First-principles data

According to r2SCAN meta-GGA, Ba on Hf's site next to interstitial Cu in monoclinic HfO2 in P21/c (in its lowest form at each charge) (remark: not checked against measurements) has a relaxation volume at charge -1, Fermi level at the top of the valence band of 23.0 Å³, a relaxation volume of the defect with charge -1, electron chemical potential at the CBM of 22.1 Å³, a strain derivative of the defect formation energy, dE_f/dε, for biaxial tension in the (001) plane, q = -1, E_F at the VBM of -526 meV/% and a first derivative of the defect formation energy with respect to tensile strain, [100] uniaxial stress, q = -1, Fermi level pinned at the top of the valence band of -188 meV/%.

At the DD-r2SCAN level, a pair made of a boron-for-silicon substitution and a fluorine-for-oxygen substitution in hafnon (HfSiO4) (most stable configuration of each charge state) (remark: not checked against measurements) shows a relaxation volume at charge +1, Fermi level at the top of the valence band of -1.9 Å³ and a relaxation volume of the defect with charge +1, electron chemical potential at the CBM of 2.0 Å³.

At the HSE06 hybrid DFT level, a pair made of a scandium-for-gallium substitution and hydrogen at an interstitial site in wurtzite GaN in P63mc (most stable configuration of each charge state) (remark: not checked against measurements) shows a relaxation volume at charge -1, Fermi level at the top of the valence band of 9.0 Å³, a relaxation volume of the defect with charge -1, electron chemical potential at the CBM of 2.9 Å³, a strain derivative of the defect formation energy, dE_f/dε, for biaxial tension in the (001) plane, q = -1, E_F at the VBM of -139 meV/%, a rate of change of the formation energy with uniaxial-stress tensile strain along [100], q = -1, Fermi energy at the valence band edge, lowest value over orientations of -50 meV/% and a max. dE_f/dε over orientations (uniaxial stress ∥ [100], tensile ε > 0, q = -1, E_F = E_VBM) of -42 meV/%.

At the r2SCAN meta-GGA level, a pair made of a carbon-for-nitrogen substitution and a magnesium-for-aluminum substitution in wurtzite AlN in P63mc (most stable configuration of each charge state) (remark: not checked against measurements) shows a relaxation volume at charge -1, Fermi level at the top of the valence band of 8.6 Å³, a relaxation volume of the defect with charge -1, electron chemical potential at the CBM of 1.8 Å³, a strain derivative of the defect formation energy, dE_f/dε, for biaxial tension in the (001) plane, q = -1, E_F at the VBM of -357 meV/% and a first derivative of the defect formation energy with respect to tensile strain, [100] uniaxial stress, q = -1, Fermi level pinned at the top of the valence band of -127 meV/%.

At the HSE06 hybrid DFT level, Li on Zn's site next to Si on Zn's site in wurtzite ZnO in P63mc (in its lowest form at each charge) (remark: not checked against measurements) shows a relaxation volume at charge +1, Fermi level at the top of the valence band of -4.5 Å³, a relaxation volume of the defect with charge +1, electron chemical potential at the CBM of -1.9 Å³, a strain derivative of the defect formation energy, dE_f/dε, for biaxial tension in the (001) plane, q = +1, E_F at the VBM of 28 meV/%, a rate of change of the formation energy with uniaxial-stress tensile strain along [100], q = +1, Fermi energy at the valence band edge, lowest value over orientations of 5 meV/% and a max. dE_f/dε over orientations (uniaxial stress ∥ [100], tensile ε > 0, q = +1, E_F = E_VBM) of 13 meV/%.

According to r2SCAN meta-GGA, manganese at an interstitial site in zincblende SiC (lowest-energy structure on the migration pathway) (remark: not checked against measurements) has a relaxation volume at charge +1, Fermi level at the top of the valence band of 8.1 Å³ and a relaxation volume of the defect with charge +1, electron chemical potential at the CBM of 7.6 Å³.

At the r2SCAN meta-GGA level, a pair made of carbon on a lattice site and a monovacancy in diamond-cubic Ge (most stable configuration of each charge state) (remark: the spin is unsure) shows a relaxation volume at charge -1, Fermi level at the top of the valence band of -31.4 Å³, a relaxation volume of the defect with charge -1, electron chemical potential at the CBM of -38.9 Å³, a strain derivative of the defect formation energy, dE_f/dε, for biaxial tension in the (001) plane, q = -1, E_F at the VBM of 183 meV/%, a rate of change of the formation energy with uniaxial-stress tensile strain along [110], q = -1, Fermi energy at the valence band edge, lowest value over orientations of 43 meV/% and a max. dE_f/dε over orientations (uniaxial stress ∥ [110], tensile ε > 0, q = -1, E_F = E_VBM) of 137 meV/%.

At the HSE06 hybrid DFT level, a pair made of a calcium-for-zirconium substitution and a nitrogen-for-oxygen substitution in m-ZrO2 (most stable configuration of each charge state) (remark: not checked against measurements) shows a relaxation volume at charge +1, Fermi level at the top of the valence band of 10.2 Å³ and a relaxation volume of the defect with charge +1, electron chemical potential at the CBM of 9.6 Å³.

According to r2SCAN meta-GGA, a pair made of an aluminum vacancy defect and hydrogen at an interstitial site in zincblende AlAs (most stable configuration of each charge state) (remark: not checked against measurements) has a relaxation volume at charge -2, Fermi level at the top of the valence band of -4.4 Å³, a relaxation volume of the defect with charge -2, electron chemical potential at the CBM of 1.9 Å³, a strain derivative of the defect formation energy, dE_f/dε, for biaxial tension in the (001) plane, q = -2, E_F at the VBM of 22 meV/%, a rate of change of the formation energy with uniaxial-stress tensile strain along [110], q = -2, Fermi energy at the valence band edge, lowest value over orientations of 2 meV/% and a max. dE_f/dε over orientations (uniaxial stress ∥ [110], tensile ε > 0, q = -2, E_F = E_VBM) of 19 meV/%.

At the DD-r2SCAN level, a pair made of gold on a lattice site and antimony on a lattice site in diamond cubic Si (most stable configuration of each charge state) (remark: the spin is unsure) shows a relaxation volume at charge +1, Fermi level at the top of the valence band of 14.8 Å³, a relaxation volume of the defect with charge +1, electron chemical potential at the CBM of 12.1 Å³, a minimum dE_f/dε over defect orientations for biaxial tensile strain in the (001) plane, q = +1, E_F at the VBM of -134 meV/%, a maximum dE_f/dε over defect orientations for biaxial tensile strain in the (001) plane, q = +1, E_F at the VBM of -80 meV/%, a rate of change of the formation energy with uniaxial-stress tensile strain along [110], q = +1, Fermi energy at the valence band edge, lowest value over orientations of -98 meV/% and a max. dE_f/dε over orientations (uniaxial stress ∥ [110], tensile ε > 0, q = +1, E_F = E_VBM) of 10 meV/%.

At the DD-r2SCAN level, a pair made of a lithium-for-gallium substitution and a silicon-for-gallium substitution in beta-Ga2O3 in C2/m (most stable configuration of each charge state) (remark: not checked against measurements) shows a relaxation volume in charge state 0 of -2.7 Å³.